Q: What does DFT-r2SCAN give for a S-on-Se substitution (SSe) (site 5 of 8) in TaSn2PtSe8 (space group P3m1, No. 156) (substitution level 1/32) (remark: doubtful: it includes the strain energy of another functional's geometry)?
A: The substitution energy is 0.03 eV.

Q: What does DFT-PBEsol give for a vanadium-on-Hf substitution (site 2 of 2) in Hf5NbN6 (space group R32, No. 155) (substitution level 1/20)?
A: The substitution energy is 2.03 eV.

Q: What does DFT-r2SCAN give for an In-on-Ga substitution (InGa) in GaAl2P2Sb (space group I-4m2, No. 119) (substitution level 1/5)?
A: The substitution energy is 0.13 eV.

Q: What does DFT-HSE06 give for Pb substituting for Sc in NiAs-type ScTe (space group P63/mmc) (1 in 24)?
A: The substitution energy is 2.86 eV.

Q: What does DFT-HSE06 give for Se substituting for P in CuPS (space group Pnma) (1 in 8)?
A: The substitution energy is 1.36 eV.

Q: What does r2SCAN+SOC give for Zr substituting for Hf (7-fold site) in Hf5AgSn3 (space group P63/mcm) (1 in 20) (remark: doubtful: it includes the strain energy of another functional's geometry)?
A: The substitution energy is -0.37 eV.

Q: What does PET-OMat-S (machine-learned potential) give for Ni substituting for Al (site 1 of 2) in D022 NbAl3 (space group I4/mmm) (1 in 27)?
A: The substitution energy is 0.79 eV.

Q: What does MS-B86bl give for an As-on-Te substitution (AsTe) (site 2 of 3) in Cd4HgSe2Te3 (space group Cm, No. 8) (substitution level 1/9) (remark: doubtful: it includes the strain energy of another functional's geometry)?
A: The substitution energy is 1.03 eV.

Q: What does PET-MAD-S 1.6 (machine-learned potential) give for an Al-on-Mg substitution (AlMg) in MgAuAg3 (space group C2/c, No. 15) (substitution level 1/6)?
A: The substitution energy is 0.58 eV.

Task: estimate the PET-OMAD-S (machine-learned potential) result for a Mg-on-In substitution (MgIn) (site 2 of 2) in ScIn2GaN4 (space group R3m, No. 160) (substitution level 1/8).
Answer: substitution energy -1.66 eV

Task: estimate the DFT-PBEsol result for Pt substituting for Ni (site 1 of 3) in Y4RhNi3 (space group Pmm2) (1 in 12).
Answer: substitution energy -1.61 eV

Q: What does r2SCAN+SOC give for a Pt-on-Pd substitution (PtPd) (12-fold site) in Pd8AuSn6 (space group R-3, No. 148) (substitution level 1/16) (remark: doubtful: it includes the strain energy of another functional's geometry)?
A: The substitution energy is 0.29 eV.

Task: estimate the MACE-MPA-0 (machine-learned potential) result for a Bi-on-Ba substitution (BiBa) (10-fold site) in Ba3SiO5 (space group I4/mcm, No. 140) (substitution level 1/12).
Answer: substitution energy 4.51 eV

Q: What does DFT-PBEsol give for Ru substituting for Rh (11-fold site) in SrRh6Sb3As (space group P-6m2) (1 in 18)?
A: The substitution energy is 0.58 eV.

Q: What does DFT-PBEsol give for a Ni-on-Pd substitution (NiPd) in Ca3PdAg2 (space group P4/mmm, No. 123) (substitution level 1/4)?
A: The substitution energy is 1.48 eV.

Q: What does DFT-PBEsol give for Pd substituting for Ag in ScAgZn2 (space group F-43m) (1 in 8)?
A: The substitution energy is -0.95 eV.

Q: What does PET-OMat-S (machine-learned potential) give for a Ti-on-W substitution (TiW) (next to 4 Ag, 4 Al and 4 Cu) in W2Ag2CuAl3 (space group P4mm, No. 99) (substitution level 1/8)?
A: The substitution energy is -1.56 eV.

Task: estimate the MACE-MPA-0 (machine-learned potential) result for Zn substituting for Ni in Ni4CuIn (space group F-43m) (1 in 16) (remark: not the ground state).
Answer: substitution energy -0.31 eV

Q: What does DFT-HSE06 give for a Ti-on-Nb substitution (TiNb) in HfNb2Mo3 (space group P4/mmm, No. 123) (substitution level 1/8) (remark: doubtful: it includes the strain energy of another functional's geometry)?
A: The substitution energy is 0.41 eV.

Q: What does DFT-HSE06 give for Ag substituting for Cu (6-fold site) in ScCu5 (space group P6/mmm) (1 in 30)?
A: The substitution energy is 0.38 eV.

Q: What does optB88-vdW give for a Sn-on-Si substitution (SnSi) in β-ZrSi (substitution level 1/12) (remark: doubtful: it includes the strain energy of another functional's geometry)?
A: The substitution energy is 1.45 eV.

Task: estimate the AM05 result for a Sb-on-Sn substitution (SbSn) in stannite-type Cu2MnSnSe4 (substitution level 1/4) (remark: doubtful: it includes the strain energy of another functional's geometry).
Answer: substitution energy 0.86 eV

Q: What does DFT-HSE06 give for a Ge-on-C substitution (GeC) (site 2 of 8) in WSi7C8 (space group Pm, No. 6) (substitution level 1/16) (remark: doubtful: it includes the strain energy of another functional's geometry)?
A: The substitution energy is 4.35 eV.

Task: estimate the r2SCAN+rVV10 result for a Ge-on-Se substitution (GeSe) in 1T-TiSe2 (substitution level 1/18).
Answer: substitution energy 3.00 eV

Task: estimate the DFT-HSE06 result for a Ga-on-Hg substitution (GaHg) in Cu2HgSiSe2Te2 (space group Fmm2, No. 42) (substitution level 1/4) (remark: doubtful: it includes the strain energy of another functional's geometry).
Answer: substitution energy 0.37 eV

Q: What does DFT-PBEsol give for a Se-on-P substitution (SeP) in BaSrPd2P2 (space group P-3m1, No. 164) (substitution level 1/8) (remark: doubtful)?
A: The substitution energy is -0.77 eV.

Q: What does DFT-r2SCAN give for a Ti-on-Zr substitution (TiZr) (6-fold site) in Zr10FeSb5 (space group C2, No. 5) (substitution level 1/20) (remark: doubtful: it includes the strain energy of another functional's geometry)?
A: The substitution energy is 0.07 eV.

Q: What does DFT-PBEsol give for Ge substituting for As (site 4 of 4) in Ga3Al2PAs4 (space group P1) (1 in 12)?
A: The substitution energy is 1.26 eV.

Q: What does DFT-PBEsol give for Ag substituting for Zn in ZnGeO3 (space group Pnma) (1 in 8)?
A: The substitution energy is 3.86 eV.

Task: estimate the DFT (LDA) result for Cd substituting for Ga (next to 1 As and 3 P) in Ga3P2As (space group P63mc) (1 in 24) (remark: doubtful: it includes the strain energy of another functional's geometry).
Answer: substitution energy 1.27 eV

Task: estimate the DFT-r2SCAN result for P substituting for Se (site 2 of 2) in ScInSe2 (space group R3m) (1 in 14).
Answer: substitution energy 1.57 eV

Q: What does r2SCAN+SOC give for Si substituting for Al (next to 2 Al) in Y3CuAl3 (space group P-1) (1 in 12) (remark: doubtful: it includes the strain energy of another functional's geometry)?
A: The substitution energy is -1.08 eV.